Simulation summary

| compound | space group | case | functional | remark | net spin on the atom (in its Voronoi cell) [electrons] |
|---|---|---|---|---|---|
| 4H-SiC | #186 | Rh in an interstitial position, 4H polytype, charge +1, spin 1, about C3v symmetry, nucleus: C with 4 Si at 1.87 to 1.99 Å and 1 Rh at 2.32 Å, 2.32 Å from the atom with the most spin, mean of 3 alike | r2SCAN on HSE06 geometries | the ground state is unsure | 0.091 |
| monoclinic HfO2 | P21/c | Tc on Hf's site, charge -2, spin 1/2, about C1 symmetry, nucleus: Tc with 6 O at 2.07 to 2.33 Å, part of the defect and with the most spin | r2SCAN on HSE06 geometries | - | 0.889 |
| ordered Hf$_{0.5}$Zr$_{0.5}$O$_{2}$ | #7 | substitutional Si on the Hf site adjacent to substitutional Si on the Hf site, polar orthorhombic phase, Hf and Zr in alternate (001) planes, charge -1, spin 1/2, about C1 symmetry, nucleus: Si with 4 O at 1.66 to 1.70 Å, part of the defect, 3.55 Å from the atom with the most spin | r2SCAN on HSE06 geometries | this charge is never the stable one | 0.001 |
| α-Al$_{2}$O$_{3}$ | - | substitutional La on the Al site adjacent to substitutional Cl on the O site, charge 0, spin 1/2, about C1 symmetry, nucleus: Cl with 3 Al at 2.13 to 2.25 Å and 1 La at 2.61 Å, part of the defect, 2.61 Å from the atom with the most spin | r2SCAN on HSE06 geometries | this charge is never the stable one | 0.049 |
| Si$_{2}$N$_{2}$O | #36 | substitutional vanadium on the Si site, charge -2, spin 3/2, about C1 symmetry, nucleus: Si with 1 O at 1.63 Å and 3 N at 1.63 to 1.75 Å, 3.06 Å from the atom with the most spin | r2SCAN on HSE06 geometries | - | 0.017 |
| diamond cubic Si | Fd-3m | Te on Si's site next to a vacancy of Si, charge 0, spin 1, about C3v symmetry, nucleus: Si with 4 Si at 2.35 to 2.37 Å, 2.37 Å from the atom with the most spin, mean of 6 alike | PBEsol on HSE06 geometries | the ground state is unsure | 0.046 |
| hexagonal La$_{2}$O$_{3}$ | - | O vacancy adjacent to substitutional Sr on the La site, charge 0, spin 1/2, on the O site with 6 La at a mean 2.73 Å, about Cs symmetry, nucleus: La with 6 O at 2.30 to 2.71 Å, 4.12 Å from the atom with the most spin, mean of 2 alike | r2SCAN on HSE06 geometries | - | 0.119 |
| rutile SnO2 | P42/mnm | Y on Sn's site, charge +1, spin 1, about C2v symmetry, nucleus: Sn with 6 O at 2.04 to 2.09 Å, 3.66 Å from the atom with the most spin, mean of 4 alike | r2SCAN on HSE06 geometries | - | -0.001 |